First-principles data

r2SCAN gives InGaZnO4 (R3m) doped with zirconium to 7.7×10²⁰ atoms/cm³ (6.25% of the zinc sites) (crystalline, Ga and Zn in distinct layers, ordered neutral dopants, lattice constants fixed at pristine r2SCAN values, SOC neglected) (remark: not checked against measurements) a Fermi level above the conduction band edge (undoped host with as many electrons in rigid bands) of 1.415 eV and a density of states at the Fermi level (undoped host with as many electrons in rigid bands) of 2.2e+21 per eV per cm³. ωB97M-V//r²SCAN+rVV10 gives the etch step *Al + *OH + HF(g) → *Al-F + H2O(g) (HF turning OH into H2O) on hydroxylated α-Al2O3(0001), with 5.1 terminal OH and 5.1 bridging OH per nm² (1.37 nm² cell) (remark: not checked against measurements) an activation barrier (from the adsorbed state) of 0.23 eV, a transition-state energy (relative to the separated reactants) of -0.56 eV, a reverse barrier (from the adsorbed products) of 0.84 eV and an overall barrier (largest rise from any state to a later one, desorption included) of 0.91 eV.